- Sn3Bi2 (R-3m): r2SCAN+rVV10 formation energy per atom 0.04 eV per atom
- Sc3HfH8 (Cmmm), (201)-oriented surface: r²SCAN vacuum work function 3.13 eV
- MoBO3 (R-3c): HSE06 magnetic moment per atom 0.00 μ_B/atom
- SiB2CS2 (P3m1): r2SCAN+rVV10 formation energy per atom -0.42 eV per atom
- niobium monoselenide (P4/nmm): r2SCAN+rVV10 magnetic moment per atom 0.00 μ_B/atom
- KBi2 (C2/m): r2SCAN+rVV10 crystal density 6.61 g/cm3, atomization energy per atom 2.32 eV per atom, DOS at EF 0.03 per eV per atom
- MnFeF6 (C2/c): r2SCAN+U magnetic moment per atom 0.00 μ_B/atom
- Cd3NiCr8S16 (Cc), (010)-oriented surface: r²SCAN surface energy γ 1.19 J m-2